{"compound": "YV4Cu3O12", "space_group": "Im-3", "method": "DFT-r2SCAN", "elastic tensor component C44 [GPa]": 103.9, "maximum site-projected spin moment [μB]": 0.924, "Voigt-Reuss-Hill Poisson ratio ν_VRH": 0.295, "longitudinal sound speed in the polycrystalline material [km s⁻¹]": 8.226, "transverse sound velocity vt of the polycrystalline aggregate [km s⁻¹]": 4.436, "θD from elastic constants [K]": 691.6}